DFT results

crystal	case	functional	remark	EB(Cu 2p3/2) (EF = 0, calibrated to one experimental line) [eV]	Cu 2p3/2 chemical shift referenced to the substrate's own Cu 2p3/2 line [eV]
bare Cu(111)	surface Cu atom (bonded to 9 Cu, and to Al of the adsorbate; level with the adsorbate-free surface's top heavy atom) beside reacted AlH3(NEtMe2) (split into C4H13AlN (on Cu) and H (on Cu)), coverage 1.14 per nm²	RPBE ΔSCF on r2SCAN+rVV10 geometries	its lab check passed, but had no case like this; other products may be lower	932.66	-0.15